a free-standing (201) film of 8 cation layers cut from antipolar orthorhombic (Pbca) HfO2, indexed on a 10.0 × 5.2 × 5.0 Å cell, with 6 H2O taken up on each face per 74 Å² cell
functional: one-shot HSE06 on r2SCAN+rVV10 orbitals and geometries
remark: not checked against measurements; some molecules are loosely bound and turn easily; sensitive to the arrangement of H
ionization energy shift with respect to the bare film (referenced to the bulk band edge, average of both faces): 0.27 eV